{"compound": "tetragonal FePd₃Pt₄", "space_group": "I4/mmm", "system": "(114) surface plane, FePd₃Pt₄-terminated, with FePd₃Pt₄ beneath", "method": "DFT-r2SCAN", "μ_loc (topmost Pt atoms) [μ_B]": 0.30, "μ_loc (topmost Pd atoms) [μ_B]": 0.25, "μ_loc (topmost Fe atoms) [μ_B]": 3.59}